tetragonal Ni2PtPdGeSi in P4mm / HSEsol / atomic volume: 12.6 A^3/atom
Mg2NiN2 in C2/m, +3% biaxial strain in the (001) plane / r2SCAN+rVV10 / atomic volume: 12.3 A^3/atom
hexagonal PdBaO3 in P6_3mc, uniaxial strain ε = -2.4% along [11-20] / r2SCAN+D3(BJ)-ATM+SOC / atomic volume: 14.7 A^3/atom
orthorhombic Zn2SrBaO4 in Pmn2_1 / DFT-PBEsol / atomic volume: 14.4 A^3/atom
LiCdPTe4 in I-4, -1.6% uniaxial strain along [110] / hybrid DFT (HSE06) / atomic volume: 34.1 A^3/atom
monoclinic LiHSe in Cc, uniaxial strain ε = +1.6% along [001] / optB88-vdW / atomic volume: 18.3 A^3/atom
monoclinic HgAg2SiSTe3 in Cm / PET-OMAD-S (machine-learned potential) / atomic volume: 28.2 A^3/atom
tetragonal InNb2Hf2 in I4/mmm / OFR2 / atomic volume: 19.8 A^3/atom
monoclinic AuCrSe4 in P2/m / SevenNet-0 (machine-learned potential) / atomic volume: 23.7 A^3/atom
orthorhombic AuAg3V in Cmcm / DFT (r2SCAN) (remark: not the ground state; doubtful) / atomic volume: 16.5 A^3/atom
cubic FeLu3Sb in Pm-3m / DFT (r2SCAN) / atomic volume: 24.5 A^3/atom
VTaNb in I4mm / DFT-PBEsol / atomic volume: 16.1 A^3/atom
tetragonal Zn3Au4Hf in P4/mmm / AM05 / atomic volume: 16.2 A^3/atom
Cs3Sc2AlSb3H3 in R3 / MS1 / atomic volume: 33.2 A^3/atom
orthorhombic VTiGe in Pmmn / DFT (r2SCAN) / atomic volume: 15.0 A^3/atom
Mg3Zn2O5 in C2/m / MACE-MPA-0 (machine-learned potential) / atomic volume: 9.9 A^3/atom